Computed values

Crystal  Symmetry  Functional  Result
TaV3Te8  P-6m2  r2SCAN+rVV10  mean Bader basin volume V_Bader of Ta 16.0 Å^3; mean Bader basin volume V_Bader of V 11.7 Å^3; mean Bader basin volume V_Bader of Te 33.1 Å^3
LaIr₃AuB  P6/mmm  r²SCAN  mean Bader basin volume V_Bader of La 19.4 Å^3; mean Bader basin volume V_Bader of Ir 18.1 Å^3; mean Bader basin volume V_Bader of Au 19.1 Å^3; mean Bader basin volume V_Bader of B 6.1 Å^3
Ca₃VPd₁₂  P4/mmm  r²SCAN  mean Bader basin volume V_Bader of Ca 11.3 Å^3; mean Bader basin volume V_Bader of V 10.2 Å^3; mean Bader basin volume V_Bader of Pd 18.2 Å^3
LaH₂I₃  C2/m  r2SCAN+rVV10  mean Bader basin volume V_Bader of La 23.5 Å^3; mean Bader basin volume V_Bader of H 10.8 Å^3; mean Bader basin volume V_Bader of I 55.4 Å^3
C₁₈H₁₄N₈  P2₁/c  r2SCAN+rVV10  mean Bader basin volume V_Bader of C 9.2 Å^3; mean Bader basin volume V_Bader of H 4.6 Å^3; mean Bader basin volume V_Bader of N 18.9 Å^3
TiRhGa₃  Pm3̄m  r²SCAN  mean Bader basin volume V_Bader of Ti 11.1 Å^3; mean Bader basin volume V_Bader of Rh 18.5 Å^3; mean Bader basin volume V_Bader of Ga 15.5 Å^3
filled skutterudite SrFe₄As₁₂  -  r²SCAN  mean Bader basin volume V_Bader of Sr 16.5 Å^3; mean Bader basin volume V_Bader of Fe 11.3 Å^3; mean Bader basin volume V_Bader of As 19.0 Å^3
Rb₂NaAsBr₆  P2₁/c  r2SCAN+rVV10  mean Bader basin volume V_Bader of Rb 29.0 Å^3; mean Bader basin volume V_Bader of Na 9.3 Å^3; mean Bader basin volume V_Bader of As 15.6 Å^3; mean Bader basin volume V_Bader of Br 39.3 Å^3
Mg₂PdSn₂  C2/m  r²SCAN  mean Bader basin volume V_Bader of Mg 7.5 Å^3; mean Bader basin volume V_Bader of Pd 30.3 Å^3; mean Bader basin volume V_Bader of Sn 32.2 Å^3
ZrCuGaGe  P4/nmm  r²SCAN  mean Bader basin volume V_Bader of Zr 14.5 Å^3; mean Bader basin volume V_Bader of Cu 13.1 Å^3; mean Bader basin volume V_Bader of Ga 19.2 Å^3; mean Bader basin volume V_Bader of Ge 19.3 Å^3
VCoRh  Cm  r²SCAN  mean Bader basin volume V_Bader of V 9.5 Å^3; mean Bader basin volume V_Bader of Co 11.8 Å^3; mean Bader basin volume V_Bader of Rh 16.4 Å^3
Sc₂Ir₂Zn  Immm  r²SCAN  mean Bader basin volume V_Bader of Sc 10.7 Å^3; mean Bader basin volume V_Bader of Ir 25.8 Å^3; mean Bader basin volume V_Bader of Zn 14.5 Å^3
Sc₈MgC₄  C2/m  r²SCAN  mean Bader basin volume V_Bader of Sc 13.6 Å^3; mean Bader basin volume V_Bader of Mg 40.6 Å^3; mean Bader basin volume V_Bader of C 20.2 Å^3
Ce₆TaO₁₂  R3̄  r2SCAN+U  mean Bader basin volume V_Bader of Ce 17.5 Å^3; mean Bader basin volume V_Bader of Ta 9.4 Å^3; mean Bader basin volume V_Bader of O 14.6 Å^3
Ca6RuN5  Cmcm  r²SCAN  mean Bader basin volume V_Bader of Ca 13.8 Å^3; mean Bader basin volume V_Bader of Ru 25.3 Å^3; mean Bader basin volume V_Bader of N 20.3 Å^3
Rh₈Pt₂Al  C2/m  r²SCAN  mean Bader basin volume V_Bader of Rh 14.6 Å^3; mean Bader basin volume V_Bader of Pt 15.7 Å^3; mean Bader basin volume V_Bader of Al 5.2 Å^3
La₁₀Si₈O₃  P6/mmm  r²SCAN  mean Bader basin volume V_Bader of La 22.8 Å^3; mean Bader basin volume V_Bader of Si 27.4 Å^3; mean Bader basin volume V_Bader of O 14.1 Å^3
Ba₃Fe₃O₈  Amm2  r2SCAN+U  mean Bader basin volume V_Bader of Ba 22.6 Å^3; mean Bader basin volume V_Bader of Fe 8.7 Å^3; mean Bader basin volume V_Bader of O 13.3 Å^3
Y₃Mg₂AgAu₂In  Amm2  r²SCAN  mean Bader basin volume V_Bader of Y 16.9 Å^3; mean Bader basin volume V_Bader of Mg 8.1 Å^3; mean Bader basin volume V_Bader of Ag 36.0 Å^3; mean Bader basin volume V_Bader of Au 37.5 Å^3; mean Bader basin volume V_Bader of In 27.2 Å^3
Ca₂Cu₂In  Cmmm  r²SCAN  mean Bader basin volume V_Bader of Ca 14.6 Å^3; mean Bader basin volume V_Bader of Cu 22.8 Å^3; mean Bader basin volume V_Bader of In 37.8 Å^3
K₃Sr(PO₄)₂  C2/m  r²SCAN  mean Bader basin volume V_Bader of K 19.5 Å^3; mean Bader basin volume V_Bader of Sr 16.3 Å^3; mean Bader basin volume V_Bader of P 2.8 Å^3; mean Bader basin volume V_Bader of O 17.3 Å^3
Y2Ti2Si2C  I4/mmm  r²SCAN  mean Bader basin volume V_Bader of Y 16.6 Å^3; mean Bader basin volume V_Bader of Ti 10.1 Å^3; mean Bader basin volume V_Bader of Si 30.8 Å^3; mean Bader basin volume V_Bader of C 13.6 Å^3
Y2ScPd  P4/mmm  r²SCAN  mean Bader basin volume V_Bader of Y 20.7 Å^3; mean Bader basin volume V_Bader of Sc 28.2 Å^3; mean Bader basin volume V_Bader of Pd 31.1 Å^3
Ca₂Ag₃ZnAl₄  P4̄m2  r²SCAN  mean Bader basin volume V_Bader of Ca 14.8 Å^3; mean Bader basin volume V_Bader of Ag 31.0 Å^3; mean Bader basin volume V_Bader of Zn 22.2 Å^3; mean Bader basin volume V_Bader of Al 14.7 Å^3